{"formula": "Ca2Ga2O5", "sg": "Ima2, orthorhombic", "xc": "HSE06", "theoretical widest band gap in the vicinity of the Fermi level [eV]": 4.024, "theoretical E_LUMO − E_HOMO [eV]": 4.024}
{"formula": "CdBr2", "sg": "P63mc", "case": "sheet, 1 layer", "xc": "LDA", "cleavage energy [J m⁻²]": 0.1}